First-principles data

The (10-10) face of Zr-Ta-Ir compound Zr2Ta3Ir (space group P6_3/mmc) (9.5 Å thick film) was studied in MACE-MPA-0 (machine-learned potential), where its surface energy equals 1.92 J/m².
Neutral In_i in La-Rh-In-Sn compound La2Rh4InSn3 (space group P-4m2) (30-atom supercell) was studied in r2SCAN, where its density of states within about 0.4 eV of the Fermi level equals 0.547 states/eV per atom.
Within r2SCAN+rVV10, a neutral Sn interstitial in Hf4SnSe10 (space group C2/m) (30-atom cell) is found to have a calculated gap between filled and empty levels of 0.000 eV.
Within HSE06, the (100) face of Lu-Zn-Sn compound LuZnSn2 (space group P4/nmm) (4.3 Å thick film) is found to have a work function of 4.09 eV.